Computed values

Task: estimate the TM result for AlInPSb in Pm.
Answer: theoretical Eg 0.30 eV

Task: estimate the r2SCAN+D4 result for ordered K0.75Na0.25Cl in Cmmm.
Answer: lowest optical phonon frequency at Γ (imaginary shown as negative) 62.66 cm-1, average ε∞ 2.301 and n∞ (orientational average) 1.517

Q: What does PET-MAD-S 1.6 (machine-learned potential) give for CaTiPt2Sn in I-4m2?
A: The elastic constant C44 is 29.41 GPa, the VRH Poisson's ratio is 0.370, the aggregate compressional wave velocity VP is 4.040 km/s, the speed of sound (shear waves, polycrystal) is 1.835 km/s and the Debye temperature (elastic) is 223.8 K.

Task: estimate the hybrid DFT (HSE06) result for Ge2Mg3O8Zn in R-3m.
Answer: theoretical direct band gap 4.406 eV

Q: What does DFT-PBEsol give for AsC2SnZr4 in P-6m2 (remark: without LO-TO splitting)?
A: The highest Γ-point phonon frequency is 549 cm-1.

Q: What does DFT (r2SCAN) give for AgF5Fr in C2/m (remark: without LO-TO splitting)?
A: The highest Γ-point phonon frequency is 603 cm-1.

Task: estimate the hybrid DFT (HSE06) result for Ge2PdSrZn in I-4m2 (in the unit cell of SrMgPdGe2).
Answer: theoretical Eg 0.00 eV

Task: estimate the PET-OMat-S (machine-learned potential) result for Nb3AsP2 in P-6m2 (remark: without LO-TO splitting).
Answer: highest Γ-point phonon frequency 389 cm-1